Computed values

r2SCAN+rVV10 run on lone niobium adatom at a close-packed Nb(110) step (remark: this method missed its lab check on metal adatoms; the slab's magnetism may be an artefact) finished: adatom binding energy at the foot of the step, relative to the free atom (negative if bound) = -6.352 eV
RPBE run on lone vanadium adatom at a close-packed V(110) step (remark: the same calculation in r2SCAN+rVV10 missed its lab check on metal adatoms; the program warned about an electronic state; functionals disagree on its spin) finished: adatom binding energy at the foot of the step, relative to the free atom (negative if bound) = -4.649 eV
PBEsol run on stepped Rh(100) surface with a single Ni adatom at a close-packed step (remark: the same calculation in r2SCAN+rVV10 missed its lab check on metal adatoms) finished: adatom binding energy at the foot of the step, relative to the free atom (negative if bound) = -5.332 eV
r2SCAN+rVV10 run on isolated Rh adatom at the A step of stepped Al(111) (square microfacet) (remark: this method missed its lab check on metal adatoms; the adatom is metastable, as it's lower once it enters or rearranges the surface) finished: adatom binding energy at the foot of the step, relative to the free atom (negative if bound) = -6.830 eV
r2SCAN+rVV10 run on isolated Al adatom at the A step of stepped Ag(111) (square microfacet) (remark: this method missed its lab check on metal adatoms; the adatom is metastable, as it's lower once it enters or rearranges the surface) finished: adatom binding energy at the foot of the step, relative to the free atom (negative if bound) = -3.625 eV
PBEsol run on isolated Mg(ads) at step B (triangular microfacet) of Pt(111) (remark: the same calculation in r2SCAN+rVV10 missed its lab check on metal adatoms) finished: adatom binding energy at the foot of the step, relative to the free atom (negative if bound) = -3.890 eV
r2SCAN+rVV10 run on a single Fe adatom at a B step (with a triangular microfacet) of Hf(0001) (remark: this method missed its lab check on metal adatoms; the adatom is metastable, as it's lower once it enters or rearranges the surface; functionals disagree on its spin; the slab's magnetism may be an artefact) finished: adatom binding energy at the foot of the step, relative to the free atom (negative if bound) = -4.609 eV
PBEsol run on isolated Zr adatom at the A step of stepped Ti(0001) (square microfacet) (remark: the same calculation in r2SCAN+rVV10 missed its lab check on metal adatoms) finished: adatom binding energy at the foot of the step, relative to the free atom (negative if bound) = -6.647 eV